When Pt4Te3I4 (P-1) is calculated with r²SCAN+rVV10, the magnetic moment per atom is 0.0 μ_B/atom.

We ran DFT-r2SCAN on LuCu5 (F-43m) and found that its magnetic moment per atom is 0.0 μ_B/atom.